Simulation summary

Formula, Symmetry, Case, Method, Remark, Result
Nb2MoIr3Co6, Pmmm, +2.4% biaxial strain in the (001) plane, PET-OMat-S (machine-learned potential), -, strain energy 16.45 meV per atom; half-trace of the in-plane stress tensor (compression negative) 8.163 GPa
Y2SeO6, "I-42m, #121", -1% biaxial strain in the (110) plane, r²SCAN, -, strain energy 2.511 meV per atom; half-trace of the in-plane stress tensor (compression negative) -2.717 GPa
dihafnium nitride, "I41/amd, #141", +2.4% uniaxial strain along [110], r²SCAN, doubtful, strain energy 6.127 meV per atom
Hg3S2Se, "P63mc, #186", +1% biaxial strain in the (0001) plane, Stillinger-Weber (force field), -, strain energy 1.663 meV per atom; half-trace of the in-plane stress tensor (compression negative) 1.012 GPa
silver metasilicate, "P212121, #19", -0.8% uniaxial strain along [010], MACE-MPA-0+D3(BJ) (machine-learned potential), -, "strain energy 0.094 meV per atom; uniaxial stress (+ tensile, − compressive) -0.268 GPa"
rock-salt InN, Fm-3m, -0.8% biaxial strain in the (001) plane, SevenNet-l3i5 (machine-learned potential), -, strain energy 1.456 meV per atom; half-trace of the in-plane stress tensor (compression negative) -2.273 GPa
CH7N7O4, "Pc, #7", -3% biaxial strain in the (001) plane, rVV10, -, strain energy 0.878 meV per atom; half-trace of the in-plane stress tensor (compression negative) -0.545 GPa
GaAl2P3, "Cc, #9", -1% uniaxial strain along [100], SevenNet-0 (machine-learned potential), -, "strain energy 0.541 meV per atom; uniaxial stress (+ tensile, − compressive) -0.819 GPa"
Co2Ni3Si10, "Immm, #71", "+2.4% biaxial strain in the (001) plane, other dimensions held", GFN1-xTB (tight binding), -, strain energy 12.39 meV per atom; half-trace of the in-plane stress tensor (compression negative) 5.329 GPa
neptunium disilicide, "C2/c, #15", +3% biaxial strain in the (001) plane, MACE-MPA-0 (machine-learned potential), -, strain energy 15.98 meV per atom; half-trace of the in-plane stress tensor (compression negative) 4.448 GPa
Fe5Pt2PdNi2, "P4/mmm, #123", -2.4% biaxial strain in the (100) plane, MACE-MPA-0 (machine-learned potential), -, strain energy 17.68 meV per atom; half-trace of the in-plane stress tensor (compression negative) -8.935 GPa
Pd3Si4, "C2/m, #12", +1% biaxial strain in the (001) plane, r²SCAN, doubtful, strain energy 1.462 meV per atom
Nb8Co4SnSb3, "Cm, #8", -3.6% biaxial strain in the (100) plane, MACE-MPA-0 (machine-learned potential), -, strain energy 31.39 meV per atom; half-trace of the in-plane stress tensor (compression negative) -7.606 GPa
NaAgI6, "P-1, #2", +0.75% biaxial strain in the (001) plane, r²SCAN, -, strain energy 0.205 meV per atom; half-trace of the in-plane stress tensor (compression negative) 0.099 GPa
CdHgSSe, "P3m1, #156", "-2.4% biaxial strain in the (0001) plane, other dimensions held", r²SCAN, -, strain energy 13.41 meV per atom; half-trace of the in-plane stress tensor (compression negative) -3.257 GPa
B19 WIr, "Pmma, #51", +1.2% uniaxial strain along [001], PET-OMAD-S (machine-learned potential), -, "strain energy 2.968 meV per atom; uniaxial stress (+ tensile, − compressive) 5.343 GPa"
LaMnNP, P4/nmm, +1.5% biaxial strain in the (001) plane, LDA, doubtful, strain energy 6.542 meV per atom; half-trace of the in-plane stress tensor (compression negative) 4.755 GPa
L11 PtCu, -, +1.6% biaxial strain in the (10-10) plane, EAM (force field), -, strain energy 4.348 meV per atom; half-trace of the in-plane stress tensor (compression negative) 3.385 GPa
Sn2WMoS8, "P3m1, #156", -1.5% uniaxial strain along [1-100], r²SCAN+D3(BJ), "doubtful: the cells may differ in a second way, such as a distortion that only some of them made, so their differences needn't come from the stated change", strain energy 2.146 meV per atom
Al5As4Sb, "Imm2, #44", "+3.6% biaxial strain in the (001) plane, other dimensions held", GFN1-xTB (tight binding), -, strain energy 23.56 meV per atom; half-trace of the in-plane stress tensor (compression negative) 4.263 GPa
β-mercury(II) sulfide, -, +1.5% biaxial strain in the (001) plane, MACE-MPA-0 (machine-learned potential), -, strain energy 1.394 meV per atom; half-trace of the in-plane stress tensor (compression negative) 0.551 GPa
TaNb2Si2, "P4/mbm, #127", "+1.6% biaxial strain in the (110) plane, other dimensions held", MACE-MPA-0 (machine-learned potential), -, strain energy 11.88 meV per atom; half-trace of the in-plane stress tensor (compression negative) 7.165 GPa
CuAl2S3I, "Cm, #8", "+4.5% uniaxial strain along [100], other dimensions held", GGA-PBEsol, -, "strain energy 11.30 meV per atom; uniaxial stress (+ tensile, − compressive) 3.562 GPa"
K2SrCd2Te4, "C2/m, #12", -0.8% biaxial strain in the (010) plane, r²SCAN, -, strain energy 0.736 meV per atom; half-trace of the in-plane stress tensor (compression negative) -0.316 GPa